r2SCAN predicts that Pt6GeSi2 (space group P-6) (-2% uniaxial strain along [0001]) has an average transverse strain of 0.761 %. GW (G₀W₀@PBE) gives HfSSe (space group P-3m1) a calculated E_g of 0.8 eV. PBEsol predicts that CdPb3Te4 (space group Pm-3m) (+1.6% biaxial strain in the (001) plane) (remark: doubtful: the k-mesh, or the interpolation on it, may be too coarse) has a D(E) averaged from about 0.2 eV below to about 0.2 eV above E_F of 0.099 states/eV per atom. PET-MAD-S 1.6+D3(BJ) (machine-learned potential) gives In2GaAl3N6 (space group Cm) a formation enthalpy of -1.0 eV atom⁻¹.